First-principles data

Crystal	Space group	Method	Result
MoW2Ta	Immm	PET-OMAD-S (machine-learned potential)	lowest optical phonon at the zone centre (negative if imaginary) 144.1 cm⁻¹
InAu3Ba	I4mm	r²SCAN+SOC	density of states within about 0.2 eV of the Fermi level 0.407 states/eV per atom